Relaxed structures from a DFT study of Si3H8 adsorbed on Si-terminated C54-TiSi2(111) precovered with 4.4 CH3CH(CH3)O per nm²

They can include metastable forms and reference structures, such as a clean host or a free molecule. Learned potentials proposed many of the starting structures, and made any amorphous part.

A slab (C18H42O6Si48Ti24), relaxed in rev-vdW-DF2 with the first 30 atoms held:
138
Lattice="11.8869 0 0 -3.2621 11.4608 0 0 0 27.5" pbc="T T F"
Si 0.07 2.651 6
Si 6.014 2.651 6
Si 2.945 6.471 6
Si 8.889 6.471 6
Si -0.123 10.292 6
Si 5.82 10.292 6
Si 3.042 1.896 6.934
Si 8.986 1.896 6.934
Si -0.026 5.716 6.934
Si 5.917 5.716 6.934
Si 2.849 9.536 6.934
Si 8.792 9.536 6.934
Ti 5.072 0.384 7.256
Ti 11.016 0.384 7.256
Ti 2.004 4.204 7.256
Ti 7.947 4.204 7.256
Ti -1.065 8.024 7.256
Ti 4.879 8.024 7.256
Ti -0.968 3.448 8.19
Ti 4.975 3.448 8.19
Ti 1.907 7.269 8.19
Ti 7.85 7.269 8.19
Ti -1.162 11.089 8.19
Ti 4.782 11.089 8.19
Si 1.062 1.936 8.512
Si 7.005 1.936 8.512
Si 3.937 5.757 8.512
Si 9.88 5.757 8.512
Si 0.868 9.577 8.512
Si 6.812 9.577 8.512
Si 3.987 1.191 9.438
Si 9.93 1.191 9.438
Si 0.912 5.019 9.448
Si 6.856 5.019 9.448
Si -2.125 8.853 9.442
Si 3.819 8.853 9.442
Si 2.92 3.447 9.718
Si 8.863 3.447 9.717
Si -0.147 7.276 9.693
Si 5.797 7.276 9.693
Si 2.72 11.088 9.734
Si 8.664 11.088 9.734
Si 2.804 6.475 10.527
Si 8.747 6.476 10.527
Si -0.052 2.726 10.557
Si 5.891 2.726 10.557
Si -0.197 10.345 10.7
Si 5.747 10.345 10.699
Ti 1.969 1.195 11.061
Ti 7.913 1.195 11.06
Ti -1.112 5 11.081
Ti 4.831 5 11.081
Ti 1.813 8.777 11.078
Ti 7.756 8.777 11.079
Ti 1.92 4.22 11.938
Ti 7.862 4.219 11.939
Ti -1.148 8.059 11.864
Ti 4.796 8.059 11.864
Ti 4.947 0.329 11.987
Ti 10.891 0.329 11.988
Si 3.97 2.721 12.176
Si 9.914 2.721 12.176
Si 0.785 6.504 12.183
Si 6.729 6.503 12.182
Si -2.183 10.331 12.175
Si 3.761 10.33 12.173
Si 0.392 2.288 12.876
Si 6.335 2.286 12.876
Si 3.129 6.472 12.876
Si 9.072 6.471 12.877
Si 0.033 9.448 13.564
Si 5.977 9.449 13.563
O 0.779 10.984 13.794
O 6.721 10.986 13.794
O 1.193 3.448 13.887
O 7.136 3.446 13.887
H 4.439 1.289 14.69
H 10.372 1.294 14.688
H 0.474 5.19 14.714
H 6.42 5.189 14.715
H 2.025 0.877 14.961
H 7.961 0.877 14.96
H -0.608 7.025 15.003
H 5.342 7.023 14.999
C 4.106 0.305 15.052
C 10.044 0.309 15.05
C 0.835 4.211 15.078
C 6.779 4.208 15.078
H 4.781 3.391 15.232
H 10.725 3.391 15.235
O 0.085 8.974 15.164
O 6.031 8.974 15.163
H 2.875 4.905 15.291
H 8.819 4.901 15.294
H 3.367 8.484 15.338
H 9.305 8.492 15.332
H -3.114 11.036 15.415
H 2.832 11.021 15.414
C 2.742 0.469 15.689
C 8.679 0.468 15.687
C -0.554 7.833 15.759
C 5.397 7.831 15.757
C -0.263 3.515 15.857
C 5.678 3.514 15.855
C 2.109 4.383 15.886
C 8.053 4.377 15.887
C 1.903 11.191 15.974
C 7.842 11.201 15.974
H -0.898 10.98 16.085
H 5.041 10.976 16.079
H 0.077 2.529 16.209
H 6.016 2.527 16.207
H 2.502 3.399 16.18
H 8.446 3.392 16.177
C -1.967 8.187 16.192
C 3.984 8.179 16.196
H 1.575 10.243 16.415
H 7.519 10.251 16.414
H 2.828 1.181 16.526
H 8.762 1.177 16.526
H 1.326 7.166 16.594
H 7.28 7.162 16.584
H -0.537 4.12 16.735
H 5.405 4.118 16.734
H 3.516 7.297 16.659
H 9.448 7.308 16.657
H 5.375 0.448 16.784
H 11.309 0.458 16.784
H 1.911 4.967 16.796
H 7.856 4.957 16.799
C 0.308 7.396 16.931
C 6.264 7.392 16.926
H -1.955 9.002 16.934
H 3.996 8.992 16.939
H -0.119 6.502 17.413
H 5.838 6.5 17.409
H 0.364 8.198 17.684
H 6.323 8.196 17.678
